Calculated properties

[DFT-PBEsol] Ge6SiC (Pm): formation enthalpy = 0.30 eV/atom
[SevenNet-0 (machine-learned potential)] Mo3RuCN3 (Pm): formation enthalpy = -0.13 eV/atom
[DFT (LDA)] MgZr3Ir2NiAl2 (Amm2): formation enthalpy = -0.73 eV/atom
[DFT-HSE06] TaRu2Al3 (P4mm) (remark: doubtful: it includes the strain energy of another functional's geometry): formation enthalpy = -0.72 eV/atom